Simulation summary

Compound, Symmetry, Method, Remark, K0 [GPa]
Ga₂Ni₂Ca, "I4/mmm, tetragonal", MACE-MPA-0 (machine-learned potential), -, 73
RuNb₄, "C2/m, monoclinic", DFT (PBEsol), -, 210
PdAsN, P213, PET-MAD-S 1.6 (machine-learned potential), -, 148
MgHfAs2, R-3m, PET-OMat-S (machine-learned potential), -, 78
AgCu₅Ti₄, "Cmmm, orthorhombic", EAM (force field), doubtful: it relaxed to a cell whose proportions differ from the given one's by over 8%, 111
Rb₂TeSeS₄, "P1, triclinic", DFT (PBEsol), -, 16
Al₂Zr₃O, "P4₁32, cubic", SevenNet-0 (machine-learned potential), -, 155
FeIr5, Cm, DFT (PBEsol), -, 337
Sr2AgGe2, C2/m, DFT (PBEsol), -, 42
IrRb₂O₂F₄, "C2/m, monoclinic", DFT (PBEsol), -, 24
Ga3NPSb, Cm, MACE-MPA-0 (machine-learned potential), -, 59
Mo₅Ti₂, "R-3m, rhombohedral", DFT (PBEsol), -, 227
Sn4Bi2P, R-3m, MACE-MPA-0 (machine-learned potential), -, 35
W2MoVO8, Cmmm, PET-OMat-S (machine-learned potential), doubtful: it relaxed to a cell whose proportions differ from the given one's by over 8%, 208
TiNb2Si3Ge3, C2, PET-OMat-S (machine-learned potential), -, 146
Cd3Zn2Se5, Cm, DFT (PBEsol), -, 56
GaAl₃P₂Sb₂, "Pm, monoclinic", PET-OMAD-S (machine-learned potential), -, 62
InAl2C, C2/m, r2SCAN meta-GGA, -, 104
ScYSe₂, "P-3m1, trigonal", PET-OMat-S (machine-learned potential), -, 79
Al₃Ga₂PSb₂As₂, "C2, monoclinic", MACE-MPA-0 (machine-learned potential), -, 64
Rb₄FrH₅, "Immm, orthorhombic", PET-MAD-S 1.6 (machine-learned potential), -, 12
MgPbS2, R-3m, DFT (PBEsol), -, 68
CaSr₃N₂H₂, "R-3m, rhombohedral", PET-OMAD-S (machine-learned potential), -, 46
AgPt₃Ca₄, "R-3m, rhombohedral", MACE-MPA-0 (machine-learned potential), -, 62
ZnMg₃Ca, "P2₁/m, monoclinic", MACE-MPA-0 (machine-learned potential), -, 33
Zn₃Mg₃S₄Se₂, "Cm, monoclinic", MACE-MPA-0 (machine-learned potential), -, 57
HgCd₂S₂Se, "Imm2, orthorhombic", Stillinger-Weber (force field), -, 59
Ga₂InScO₆, "Imm2, orthorhombic", DFT (PBEsol), -, 190
Ti₂GeN, "P6₃/mmc, hexagonal", PET-MAD-S 1.6 (machine-learned potential), -, 163
CrNa₂KO₄, "I-42m, tetragonal", PET-OMat-S (machine-learned potential), -, 40
Ni3Fe4Cu, Cmmm, DFT (PBEsol), -, 201
CuPtCe₂Mg₄, "Amm2, orthorhombic", PET-OMat-S (machine-learned potential), -, 63